Computed values

NbW2CN2 (space group Amm2) (-2% uniaxial strain along [100]) was studied in PBEsol, where its mean density of states in a window of roughly ±0.2 eV centred on EF equals 0.307 states/eV per atom, its strain energy equals 10.70 meV atom⁻¹ and its uniaxial stress (+ tensile, − compressive) equals -16.46 GPa.

Hf2Mn3Ir (space group R-3m) (spins parallel) was studied in AM05, where its mean density of states in a window of roughly ±0.2 eV centred on EF equals 1.208 states/eV per atom, its spin polarisation near the Fermi level equals -2.49 % and its maximum atom-resolved spin moment equals 0.597 μ_B.

FeCo2Ge (space group P4/mmm) was studied in WC, where its mean density of states in a window of roughly ±0.2 eV centred on EF equals 0.781 states/eV per atom, its average electron speed at the Fermi level equals 2.578 10⁵ m/s, its spin polarisation near the Fermi level equals -55.14 % and its maximum atom-resolved spin moment equals 2.688 μ_B.

Within r²SCAN, ZrSi2 (space group P6422) is found to have a mean density of states in a window of roughly ±0.2 eV centred on EF of 0.402 states/eV per atom, a VRH shear modulus G of 104.9 GPa, a VRH Young's modulus of 250.2 GPa, a C11 of 274.8 GPa, a C12 of 61.59 GPa and a C13 of 47.64 GPa. Experimentally, ZrSi2 (Cmcm) has a Young's modulus of 268 GPa (293 K).

monoclinic HgPbSeTe (space group P2/m) was studied in optPBE-vdW, where its mean density of states in a window of roughly ±0.2 eV centred on EF equals 0.282 states/eV per atom.

Within PBEsol, trigonal CoPdPtTe6 (space group P312) is found to have a mean density of states in a window of roughly ±0.2 eV centred on EF of 0.372 states/eV per atom.

Within r²SCAN, hexagonal AuC2HgSc4 (space group P-6m2) is found to have a mean density of states in a window of roughly ±0.2 eV centred on EF of 0.635 states/eV per atom.

orthorhombic Al2CoLu (space group Cmcm) was studied in HSE06, where its mean density of states in a window of roughly ±0.2 eV centred on EF equals 0.495 states/eV per atom.

CaPdS2O (space group Cmcm) was studied in r2SCAN+D3(BJ)-ATM, where its mean density of states in a window of roughly ±0.2 eV centred on EF equals 0.430 states/eV per atom.

Within HSE12s, MnAgTl2Te4 (space group I-42m) is found to have a mean density of states in a window of roughly ±0.2 eV centred on EF of 0.333 states/eV per atom, a spin polarisation near the Fermi level of -29.30 % and a maximum atom-resolved spin moment of 4.700 μ_B.

Within r²SCAN, cubic Mg6W (space group Fm-3m) is found to have a mean density of states in a window of roughly ±0.2 eV centred on EF of 1.138 states/eV per atom, a VRH shear modulus G of 28.69 GPa, a VRH Young's modulus of 73.62 GPa, a C11 of 78.30 GPa, a C12 of 45.61 GPa and a C44 of 41.81 GPa.

Within HSE06, tetragonal CaFe4Ge4La (space group P4/mmm) (using the CaLaRu4Ge4 cell parameters) is found to have a mean density of states in a window of roughly ±0.2 eV centred on EF of 0.357 states/eV per atom.

D022-MgAl3 (space group I4/mmm) was studied in r²SCAN, where its mean density of states in a window of roughly ±0.2 eV centred on EF equals 0.356 states/eV per atom, its average electron speed at the Fermi level equals 12.82 10⁵ m/s, its VRH shear modulus G equals 40.98 GPa, its VRH Young's modulus equals 104.0 GPa, its C11 equals 122.2 GPa and its C12 equals 53.93 GPa.

Within HSE06, monoclinic As2Nb2P (space group Cm) (using the Mo2As2P cell parameters) is found to have a mean density of states in a window of roughly ±0.2 eV centred on EF of 0.416 states/eV per atom.

Within revTPSS, tetragonal LaMg3Sc2 (space group P4/mmm) is found to have a mean density of states in a window of roughly ±0.2 eV centred on EF of 1.099 states/eV per atom.

Zr3Ir (space group Pm-3n) (on the lattice of Nb3Ir) was studied in SOGGA, where its mean density of states in a window of roughly ±0.2 eV centred on EF equals 0.954 states/eV per atom.